Crystal  Symmetry  Case  Method  Result
monoclinic V5As3  C2/c, no. 15  P_As (next to 2 As and 8 V), substitution level 1/12  HSE  energy of substitution -1.15 eV
tetragonal MnCo2Ga3  P4/mmm, no. 123  -  GGA-PBEsol  formation energy -0.26 eV/atom